DFT results

At the r²SCAN level, Pd3S (Cmcm) shows a stiffness coefficient c11 of 242 GPa, a stiffness coefficient c12 of 142 GPa, a stiffness coefficient c13 of 104 GPa, a stiffness coefficient c22 of 257 GPa, a stiffness coefficient c23 of 102 GPa and a stiffness coefficient c33 of 107 GPa.